Simulation summary

Compound, Space group, System, measured, Theory, Result
CaMg2Au, Cmcm, -, -, r²SCAN, hyperbolic bandwidth 0.00 eV; chroma in the L*a*b* color space 7; perceptual lightness L* 84; a* 6; b* value -4; smallest principal value of ħω_p 3.82 eV
F6Li2Zr, "P-31m, trigonal", -, -, HSE06, calculated direct band gap 9.13 eV
Ba3Hf2O7, "I4/mmm, tetragonal", -, -, "an independent-particle absorption spectrum (r²SCAN, shifted to HSE06's gap)", Δn(589 nm) 0.025; n at 589 nm 2.02; calculated absorption onset offset E_onset − Eg 0.16 eV
C2Hf3Sn2Zr, "P3m1, trigonal", -, -, r²SCAN, average volume per atom 17.5 A^3/atom
BaBr4K2, "I-42d, tetragonal", -, -, r²SCAN+rVV10, theoretical density 3.85 g cm⁻³; decomposition energy ΔEd (compound minus competing phases) 2 meV/atom; E_coh 3.65 eV/atom
ScNiSi3, Cmmm, -, -, r²SCAN, Fermi velocity 6.44 10⁵ m/s
Li3SbS3, R3m, -, -, DD-r²SCANH with spin-orbit coupling, excess of the smallest direct bandgap over the fundamental bandgap at the DD-r2SCANH level 0.18 eV
Ba2CdTeO6, Fm-3m, -, -, r²SCAN+rVV10, average electron effective mass 0.27 m_0
SbHCO, "Pmn21, orthorhombic", -, -, r²SCAN, magnetic moment per atom 0.00 μ_B/atom
Al2LiOs, "P4/mmm, tetragonal", -, -, r²SCAN, 300 K resistivity of 8-nm-wide square nanowires calculated with the r²SCAN functional 31.9 μΩ·cm
KLaSe2, P63/mmc, temperature: 300, -, "Boltzmann equation in PET-MAD, on a structure that the potential relaxed and DFT didn't", "coherence (tunnelling) conductivity normalised to total κL at room temperature (BTE, MLIP force constants) 2 %; four-phonon scattering fraction for heat-carrying phonons at room temperature (BTE, MLIP) 13 %; phonon mean-free-path at a normalised accumulated thermal conductivity of 0.5 at room temperature (Peierls–Boltzmann equation, ML interatomic potential) 22.3 nm"
NH3OF4, P1, -, -, r²SCAN+rVV10, average volume per atom 10.4 A^3/atom
CsInS2, "C2/c, monoclinic", -, -, r²SCAN+rVV10, ΔHf -1.14 eV/atom
ErO4P, "I41/amd, tetragonal", -, "linear thermal expansion coefficient 6 10⁻⁶/K (zircon, 293 to 1273 K, dilatometer)", "PBEsol, quasi-harmonic to first order", PBEsol mean coefficient of linear thermal expansion (CLTE) between 300 and 1000 K 5.6 10⁻⁶/K; average linear thermal expansion coefficient at room temperature (PBEsol) 4.5 10⁻⁶/K; PBEsol Grüneisen parameter γ at room temperature 0.83; PBEsol temperature derivative of pressure at constant volume at room temperature 2.00 MPa/K; axial thermal expansivity αa at room temperature using the PBEsol functional 3.7 10⁻⁶/K; PBEsol linear thermal expansion coefficient along the b axis at room temperature 3.7 10⁻⁶/K
TiCuHg2, F-43m, -, -, r²SCAN, largest atomic magnetic moment 0.91 Bohr magnetons; μ_0M_s 0.00 T; magnitude of the spin polarisation P at the Fermi energy 0.0 %; min(E_non-FM) − EFM -40 meV per magnetic atom
Ti3O4, I4/mmm, compare: mixture, -, PBE against the same mixture, E(compound) − E(competing-phase mixture) in DFT-PBE 28 meV/atom